Crystal	Case	Method	Remark	Atomic s spin population ρ$_{s}$ in the PAW sphere [electrons]	p component of the local spin magnetization in the PAW sphere [electrons]	d-orbital spin population in the atom's PAW sphere [electrons]
amorphous InGaZnO4 of low density (5.24 g/cm³)	Ga atom (neighbours O at 1.84, 1.86, 1.87 and 1.89 Å; nearest metal Ga at 3.07 Å; 6.39 Å from the defect) at an O vacancy holding one H (charge 0; as H on metal; the missing O was bonded to 1 In and 2 Zn; nearest metals Zn at 1.9 Å, In at 2.4 Å, Zn at 2.9 Å, Ga at 3.1 Å and Ga at 3.4 Å)	HSE06 on r2SCAN geometries	a learned potential made the glass; the structure isn't a minimum in HSE06; this form is never the stable one in HSE06	0.002	0.001	0.001